First-principles data

| Compound | Symmetry | Theory | Result |
|---|---|---|---|
| Pt12AlSn8Sb3Te12 | P1 | r2SCAN+rVV10 | volume 23 A^3/atom |
| CuTiSe2 | P2_1/m | r2SCAN | total magnetic moment per atom 0.2 μ_B/atom |
| Mg2Cr8Ir4Pd9Ag | Pm | r2SCAN | K_0 158 GPa |
| CuTaSe2 | P63mc | r2SCAN+rVV10 | crystal density 9.07 g/cc; formation energy ΔE_cp relative to the most competing phases 99 meV atom⁻¹; E_coh per atom 5.07 eV/atom |